TiO2:Al,F (rutile, 1 Al_Ti + 1 F_O in 8 f.u.), most stable configuration found, (110)-oriented film coherently strained on RuO2, Cm symmetry; r2SCAN+rVV10 (remark: not checked against measurements); share of O in the valence band edge: 0.99; share of Ti in the conduction band edge: 0.94; share of O in the conduction band edge: 0.06